With PBE0-D3(BJ), we obtain for the gas-phase reaction SiCl3N(C(CH3)(NCH(CH3)2))(CH(CH3)2) → CH3CH(CH3)NC(CH3)NC(CH3)CH3 + SiHCl3 a modulus of the imaginary harmonic frequency of the transition structure of 474 cm^-1, a d_TS(C-H), breaking bond of 1.682 Å, a d_TS(Si-N), breaking bond of 2.936 Å and a forming Si-H bond distance at the TS of 1.538 Å.

Calculations on the gas-phase reaction Ru(CH2CHCH2)2(cod) → Ru(cyclo[CH2CH2CHCHCH2CHCHCH])(CH2CHCH2) + CH3CHCH2 (cod: 1,5-cyclooctadiene) with PBE0-D3(BJ) yield a modulus of the imaginary harmonic frequency of the transition structure of 1699 cm^-1, a d_TS(C-H), breaking bond of 1.473 Å, a d_TS(Ru-C), breaking bond of 2.251 Å and a forming C-H bond distance at the TS of 1.608 Å.

With PBE0-D3(BJ), we obtain for the gas-phase reaction Hf(MeCp)2Me(OMe) + HF → Hf(MeCp)2MeF + MeOH an absolute wavenumber of the transition state's imaginary normal mode of 208 cm^-1, a d_TS(F-H), breaking bond of 1.083 Å, a d_TS(Hf-O), breaking bond of 2.103 Å, a transition-state O-H bond length (bond being formed) of 1.245 Å and a transition-state Hf-F bond length (bond being formed) of 2.560 Å.

With PBE0-D3(BJ), we obtain for the gas-phase reaction B(nBu)Cl2 → BHCl2 + C4H8 (C4H8: 1-butene) an absolute wavenumber of the transition state's imaginary normal mode of 230 cm^-1, a d_TS(C-H), breaking bond of 1.895 Å, a d_TS(B-C), breaking bond of 1.795 Å and a transition-state B-H bond length (bond being formed) of 1.218 Å.

Calculations on the gas-phase reaction SiH2Me2 + HF → SiH2MeF + CH4 with PBE0-D3(BJ) yield an absolute wavenumber of the transition state's imaginary normal mode of 960 cm^-1, a d_TS(F-H), breaking bond of 1.220 Å, a d_TS(Si-C), breaking bond of 2.136 Å, a transition-state C-H bond length (bond being formed) of 1.309 Å and a transition-state Si-F bond length (bond being formed) of 1.994 Å.

Calculations on the gas-phase reaction VCp2 + HF → VCpF + CpH with PBE0-D3(BJ) yield an absolute wavenumber of the transition state's imaginary normal mode of 919 cm^-1, a d_TS(F-H), breaking bond of 1.181 Å, a d_TS(V-C), breaking bond of 3.027 Å, a transition-state C-H bond length (bond being formed) of 1.368 Å and a transition-state V-F bond length (bond being formed) of 2.030 Å.

With ωB97M-V, we obtain for the gas-phase reaction Se(OtBu)2 + NH3 → Se(NH2)(OtBu) + tBuOH an absolute wavenumber of the transition state's imaginary normal mode of 226 cm^-1, a d_TS(N-H), breaking bond of 1.525 Å, a d_TS(Se-O), breaking bond of 2.053 Å, a transition-state O-H bond length (bond being formed) of 1.042 Å and a transition-state Se-N bond length (bond being formed) of 2.093 Å.

With PBE0-D3(BJ), we obtain for the gas-phase reaction TeH(OMe) → Te + MeOH an absolute wavenumber of the transition state's imaginary normal mode of 1481 cm^-1, a d_TS(Te-H), breaking bond of 1.754 Å, a d_TS(Te-O), breaking bond of 2.140 Å and a transition-state O-H bond length (bond being formed) of 1.393 Å.

With PBE0-D3(BJ), we obtain for the gas-phase reaction Be(OiPr)2 → Be(OH)(OiPr) + propene an absolute wavenumber of the transition state's imaginary normal mode of 1887 cm^-1, a d_TS(C-H), breaking bond of 1.336 Å, a d_TS(O-C), breaking bond of 1.963 Å and a transition-state O-H bond length (bond being formed) of 1.309 Å.

With PBE0-D3(BJ), we obtain for the gas-phase reaction GaCl2(StBu) → GaCl2(SH) + Me2C=CH2 an absolute wavenumber of the transition state's imaginary normal mode of 728 cm^-1, a d_TS(C-H), breaking bond of 1.167 Å, a d_TS(S-C), breaking bond of 3.049 Å and a transition-state S-H bond length (bond being formed) of 2.152 Å.

With PBE0-D3(BJ), we obtain for the gas-phase reaction SnMe4 + H2S → SnMe3(SH) + CH4 an absolute wavenumber of the transition state's imaginary normal mode of 1174 cm^-1, a d_TS(S-H), breaking bond of 1.757 Å, a d_TS(Sn-C), breaking bond of 2.407 Å, a transition-state C-H bond length (bond being formed) of 1.355 Å and a transition-state Sn-S bond length (bond being formed) of 2.978 Å.

Calculations on the gas-phase reaction BCl2(StBu) → BCl2(SH) + Me2C=CH2 with PBE0-D3(BJ) yield an absolute wavenumber of the transition state's imaginary normal mode of 534 cm^-1, a d_TS(C-H), breaking bond of 1.166 Å, a d_TS(S-C), breaking bond of 2.967 Å and a transition-state S-H bond length (bond being formed) of 2.081 Å.

Calculations on the gas-phase reaction ZrCp(NMe2)3 + HF → ZrF(NMe2)3 + CpH with PBE0-D3(BJ) yield an absolute wavenumber of the transition state's imaginary normal mode of 749 cm^-1, a d_TS(F-H), breaking bond of 1.161 Å, a d_TS(Zr-C), breaking bond of 3.617 Å, a transition-state C-H bond length (bond being formed) of 1.403 Å and a transition-state Zr-F bond length (bond being formed) of 2.191 Å.

With PBE0-D3(BJ), we obtain for the gas-phase reaction TaMe5 + H2O → TaMe4(OH) + CH4 an absolute wavenumber of the transition state's imaginary normal mode of 1077 cm^-1, a d_TS(O-H), breaking bond of 1.174 Å, a d_TS(Ta-C), breaking bond of 2.431 Å, a transition-state C-H bond length (bond being formed) of 1.436 Å and a transition-state Ta-O bond length (bond being formed) of 2.175 Å.

Calculations on the gas-phase reaction Hf(NEt2)4 + HF → HfF(NEt2)3 + HNEt2 with PBE0-D3(BJ) yield an absolute wavenumber of the transition state's imaginary normal mode of 100 cm^-1, a d_TS(F-H), breaking bond of 1.047 Å, a d_TS(Hf-N), breaking bond of 2.139 Å, a transition-state N-H bond length (bond being formed) of 1.415 Å and a transition-state Hf-F bond length (bond being formed) of 2.843 Å.

Calculations on the gas-phase reaction SiH2Br2 + HF → SiHFBr2 + H2 with PBE0-D3(BJ) yield an absolute wavenumber of the transition state's imaginary normal mode of 1108 cm^-1, a d_TS(F-H), breaking bond of 1.198 Å, a d_TS(Si-H), breaking bond of 1.665 Å, an interatomic distance of the forming hydrogen-hydrogen bond in the transition structure of 0.984 Å and a transition-state Si-F bond length (bond being formed) of 1.906 Å.